DFT results

Formula & Space group & Case & Functional & Remark & Result \\
\hline
monoclinic Co2Pt2PdNi & C2/m, monoclinic & pressurized to 6 GPa & PW91 & - & density of states within about 0.2 eV of the Fermi level 1.051 states/eV per atom; spin polarisation near the Fermi level -57.37 %; largest spin moment on one atom 1.891 μB \\
trigonal InGaAlSb3 & P3m1, trigonal & - & GGA-PBE & doubtful & shear modulus (Hill average) 18.15 GPa; Young's modulus (Hill average) 47.71 GPa; elastic constant C11 66.25 GPa; elastic constant C12 40.16 GPa; elastic constant C13 21.81 GPa; elastic constant C33 84.66 GPa \\